| crystal | system | method | remark | result |
|---|---|---|---|---|
| Si–H bond of the SiGe model cluster SiH(GeH3)2–H oxidized by aqueous H2O2 in the presence of NH3 | 3 further explicit waters, etchant at 1 mol/L, its parts already together, multistep oxidation | r2SCAN-D4/SMD//B3LYP-D4 | this method missed its lab check | G_rel of the reactant complex (RC) at 25 °C, with the infinitely separated reactants set to zero 27.6 kJ mol⁻¹; activation free energy ΔG‡ from the isolated reactants to TS1 at 25 °C (H transfer with formation of the Si-O bond) 52.2 kJ mol⁻¹; Gibbs energy of the addition intermediate at 25 °C measured from the isolated reactants 42.9 kJ mol⁻¹; relative Gibbs energy of TS2 at 25 °C (forming H–O, breaking Si–H and O–O, separated reactants = 0) 66.6 kJ mol⁻¹; G_rel of the product complex (25 °C, reference: infinitely separated reactants) -390.6 kJ mol⁻¹ |
| the aqueous cleavage of the Si-Si bond of SiF3-SiH3 (a cluster model of silicon) by water (helped by H3PO4) | 3 further explicit waters, etchant at 1 mol/L, associative path | PBE0-D3(BJ)/SMD//B3LYP-D4 | this method missed its lab check | G_rel of the reactant complex (RC) at 25 °C, with the infinitely separated reactants set to zero 19.9 kJ mol⁻¹; Gibbs energy change at 25 °C on going from the separated reactants to transition state 1 (Si-O formation accompanied by 2 H transfers) 39.8 kJ mol⁻¹; Gibbs energy of the addition intermediate at 25 °C measured from the isolated reactants 19.2 kJ mol⁻¹; G(TS2) − G(separated reactants) for Si–Si breaking with 2 H transfers at 25 °C 114.8 kJ mol⁻¹; G_rel of the product complex (25 °C, reference: infinitely separated reactants) -69.7 kJ mol⁻¹ |
| aqueous reaction of the HF2⁻ ion with ZrF3–OSi(OH)3 (a molecular model of zirconium silicate) to cleave the Zr–O linkage | 3 further explicit waters, etchant at 1 mol/L, a path on which the metal first binds the new group | LC-ωPBE-D3(BJ)/SMD//B3LYP-D4 | this method missed its lab check; includes the metal's uptake of water; the metal may hold too few waters; forms with a further bridge, which can be much lower, were left out | G_rel of the reactant complex (RC) at 25 °C, with the infinitely separated reactants set to zero -79.6 kJ mol⁻¹; activation free energy ΔG‡ from the isolated reactants to TS1 at 25 °C (H transfer with formation of the Zr-F bond) -43.4 kJ mol⁻¹; free energy of intermediate 1 (bond not yet cleaved, new ligand other than water bound to the metal) at 25 °C with respect to the separated reactants -94.8 kJ mol⁻¹; free energy of the second transition state (Zr–F bond formation and hydrogen transfer) with respect to the isolated reactants at 25 °C -52.0 kJ mol⁻¹; ΔG(separated reactants → Int2) at 25 °C, with the bond still intact and a new ligand other than water on the metal -102.2 kJ mol⁻¹; Gibbs free energy of the third intermediate (bond intact, new non-water ligand on the metal) relative to the separated reactants at 25 °C -110.1 kJ mol⁻¹ |
| aqueous cleavage of the Si-Si bond of SiH(OSiH3)2-SiH3 (a cluster model of silicon's native oxide) by HF with H3O⁺ | 3 further explicit waters, etchant at 1 mol/L, its parts already together, associative path | LC-ωPBE-D3(BJ)/SMD//B3LYP-D4 | this method missed its lab check | G_rel of the reactant complex (RC) at 25 °C, with the infinitely separated reactants set to zero 37.6 kJ mol⁻¹; Gibbs energy change at 25 °C on going from the separated reactants to transition state 1 (Si-F formation accompanied by 2 H transfers) 67.8 kJ mol⁻¹; Gibbs energy of the addition intermediate at 25 °C measured from the isolated reactants 62.9 kJ mol⁻¹; ΔG(separated reactants → TS2) at 25 °C (H transfer with Si–Si bond breaking) 134.1 kJ mol⁻¹; G_rel of the product complex (25 °C, reference: infinitely separated reactants) -95.2 kJ mol⁻¹ |
| wet-etch step in which HF and H3O⁺ in water jointly break the Ge-Si bond of the SiGe cluster model GeH(SiH3)2-SiH3 | 3 further explicit waters, etchant at 1 mol/L, its parts already together, dissociative path | r2SCAN-D4/SMD//B3LYP-D4 | this method missed its lab check | G_rel of the reactant complex (RC) at 25 °C, with the infinitely separated reactants set to zero 33.6 kJ mol⁻¹; Gibbs energy of the first transition state relative to the separated reactants (Ge-Si breaks and 2 H transfers, 25 °C) 180.4 kJ/mol; free-energy change at 25 °C from the separated reactants to the intermediate with the bond broken and the site left vacant 152.0 kJ mol⁻¹; free energy of the second transition state (formation of the Ge–F bond) relative to the isolated reactants at 25 °C 156.9 kJ mol⁻¹; G_rel of the product complex (25 °C, reference: infinitely separated reactants) 39.1 kJ mol⁻¹ |
| the aqueous cleavage of the Si-O bond of SiF3-OTi(OH)3 (a cluster model of a silicate of Ti) by HF with H3O⁺ | 3 further explicit waters, etchant at 1 mol/L, its parts already together, associative path | ωB97M-V/C-PCM//B3LYP-D4 | this method missed its lab check; includes the metal's uptake of water; the metal may hold too few waters; forms with a further bridge, which can be much lower, were left out | G_rel of the reactant complex (RC) at 25 °C, with the infinitely separated reactants set to zero -2.1 kJ mol⁻¹; Gibbs energy change at 25 °C on going from the separated reactants to transition state 1 (Si-F formation accompanied by 2 H transfers) 3.3 kJ mol⁻¹; relative Gibbs energy of intermediate 1 (adduct, 25 °C, separated reactants = 0) -25.7 kJ mol⁻¹; free energy of the second transition state (formation of the Si–O bond) relative to the isolated reactants at 25 °C -12.3 kJ mol⁻¹; Gibbs free energy of the second intermediate (adduct) relative to the separated reactants at 25 °C -32.4 kJ mol⁻¹; ΔG(TS3, Si–O cleavage + H transfer) vs. separated reactants at 25 °C 5.3 kJ mol⁻¹ |
| the aqueous cleavage of the Si-O bond of SiF3-OH by H3PO4 with H3O⁺ | 3 further explicit waters, etchant at 1 mol/L, its parts already together, associative path | ωB97M-V/SMD//B3LYP-D4 | this method missed its lab check | G_rel of the reactant complex (RC) at 25 °C, with the infinitely separated reactants set to zero 29.8 kJ mol⁻¹; Gibbs free energy change at 25 °C from the separated reactants to transition state 1 (Si-O bond-forming step) 36.7 kJ mol⁻¹; relative Gibbs energy of intermediate 1 (adduct, 25 °C, separated reactants = 0) 13.7 kJ mol⁻¹; free energy of the hydrogen-transfer transition state TS2 with respect to the isolated reactants at 25 °C 42.6 kJ mol⁻¹; Gibbs free energy of the second intermediate (adduct) relative to the separated reactants at 25 °C 28.6 kJ mol⁻¹; ΔG(TS3, Si–O cleavage + H transfer) vs. separated reactants at 25 °C 58.3 kJ mol⁻¹ |
| aqueous cleavage of the Si-Si bond of SiH(OH)-SiH2 in the ring SiH(OH)(SiH2)5 (a cluster model of amorphous silicon) by HF2⁻ | 3 further explicit waters, etchant at 1 mol/L, associative path | PBE0-D3(BJ)/SMD//B3LYP-D4 | this method missed its lab check | G_rel of the reactant complex (RC) at 25 °C, with the infinitely separated reactants set to zero 19.0 kJ mol⁻¹; Gibbs energy change at 25 °C on going from the separated reactants to transition state 1 (Si-F formation accompanied by 2 H transfers) 48.6 kJ mol⁻¹; relative Gibbs energy of intermediate 1 (adduct, 25 °C, separated reactants = 0) 42.9 kJ mol⁻¹; relative Gibbs energy of TS2 (Si-Si cleavage, 25 °C, separated reactants = 0) 58.1 kJ mol⁻¹; Gibbs energy of the 2nd intermediate with respect to the infinitely separated reactants at 25 °C (bond ruptured, new group attached to the centre) 52.8 kJ mol⁻¹; G(TS3, 3 H transfers) − ΣG(isolated reactants) at 25 °C 51.8 kJ mol⁻¹ |